Calculated properties

Task: estimate the r2SCAN result for Pr2AuP2O (C2/m).
Answer: mean net atomic charge of Pr from Bader analysis 1.91 e, mean net atomic charge of Au from Bader analysis -0.54 e, mean net atomic charge of P from Bader analysis -0.95 e and mean net atomic charge of O from Bader analysis -1.39 e

Task: estimate the r2SCAN result for Ga3 Ir2 Ni1 (P4/mmm).
Answer: B_0 218 GPa

Task: estimate the r²SCAN shifted to the HSE06 gap result for F5 K1 Th1 (C2/c).
Answer: direct absorption onset at α = 1 μm⁻¹ 9.37 eV, calculated absorption edge offset above E_g 0.15 eV, direct absorption onset at α = 10 μm⁻¹ 9.78 eV, direct absorption coefficient at 589 nm 0.00 per μm and ideal solar cell efficiency η (thickness L = 0.5 μm, direct absorption) 0.0 %

Task: estimate the r²SCAN+rVV10 shifted to the HSE06 gap result for Rb2 Sc1 Se4 Y1 (P2/m).
Answer: index of refraction at 589 nm for light polarized perpendicular to the ab-plane 2.37, index of refraction along a at a wavelength of 589 nm 2.56 and refractive index along the b axis at 589 nm 2.56

Q: What does r2SCAN give for La3Rh2AgIn3 (P-62m)?
A: The volume-specific absorption cross-section σ_abs/V of a small sphere in H₂O (400–700 nm) is 16 μm²/μm³ and the volume-specific absorption cross-section σ_abs/V of a small sphere in H₂O (700–1350 nm) is 5.5 μm²/μm³.

Task: estimate the r2SCAN result for ZrPd5Pt2 (Pbam).
Answer: interband contribution to ε_2 at 3 eV 15 and interband contribution to ε_2 at 5 eV 6.9

Q: What does r2SCAN give for calcite-type gallium borate (R-3c)?
A: The zz component of the Ga electric-field-gradient tensor in its principal axis system is -1.70 ×10²¹ V/m², the Ga quadrupolar asymmetry parameter η_Q is 0.00, the Ga NQCC (absolute value) is 7.05 MHz, the highest Ga NQR frequency is 3.52 MHz, the zz component of the B electric-field-gradient tensor in its principal axis system is 2.85 ×10²¹ V/m² and the B quadrupolar asymmetry parameter η_Q is 0.00.

Q: What does r²SCAN+rVV10 give for Ba1 Nb1 Rb1 Se4 (P21/m)?
A: The electron effective mass m_e* along the b direction is 0.72 m_0, the electron effective mass in a direction tilted 18 degrees from the c axis is 2.0 m_0 and the effective mass of electrons at an angle of 18° to the normal of the (100) plane is 3.4 m_0.

Q: What does r2SCAN give for Au4 Zr1 (Pnma)?
A: The first-neighbor distance r(Au–Au) is 2.82 Å and the nearest-neighbour bond length d(Zr–Au) is 2.88 Å.

Q: What does r2SCAN give for In1 Mn1 Pd6 (I4mm) (remark: metallic, and in good metals electrons carry most of the heat)?
A: The B/G is 3.37, the v_l is 4.55 km/s, the v_t is 2.10 km/s, the mean sound speed is 2.36 km/s, the characteristic Debye temperature Θ is 282 K and the κ_L,min is 0.78 W/(m K).

Task: estimate the r²SCAN+rVV10 result for F14 Hg9 O2 (P-3).
Answer: nearest-neighbour bond length d(Hg–F) 2.14 Å and nearest-neighbour bond length d(Hg–O) 2.14 Å

Q: What does r2SCAN give for Ca2 Hf1 S4 (Cmmm)?
A: The B_0 is 49 GPa.

Task: estimate the r2SCAN result for Ba3ZnSn3 (C2/m).
Answer: volume per atom 35.2 Å³/atom

Task: estimate the r2SCAN result for As1 La1 Ni1 (P-6m2).
Answer: volume-specific absorption cross-section σ_abs/V of a small sphere in H₂O (400–700 nm) 16 μm²/μm³ and volume-specific absorption cross-section σ_abs/V of a small sphere in H₂O (700–1350 nm) 5.6 μm²/μm³

Task: estimate the r2SCAN result for Ge1 Sb1 Sc4 Se2 (P2/m).
Answer: density of states at the Fermi level 0.27 per eV per atom

Q: What does r2SCAN give for Mg1 S1 Sc3 (Pm-3m)?
A: The occupation n_3d per Sc atom is 2.0, the scandium 3d band centre (filled states only, Fermi level at zero) is -1.35 eV, the occupation n_3p per S atom is 4.6 and the sulfur 3p band centre (filled states only, Fermi level at zero) is -5.69 eV.